[r2SCAN ΔSCF] 2H-tungsten diselenide, O-Cl pair (O_Se–Cl_Se), 2H polytype, at the measured lattice, charge +1, atom: W with 1 O at 2.06 Å, 1 Cl at 2.49 Å and 4 Se at 2.52 Å, 2.1 Å from the defect (remark: such values missed their lab check, which had only other elements): W 4f core-level shift (CLS) referenced to the ideal bulk crystal = 0.94 eV, W 4f BE shift due to initial-state effects, relative to the perfect lattice = 0.96 eV, final-state relaxation contribution to the W 4f BE shift from the perfect-lattice value = -0.02 eV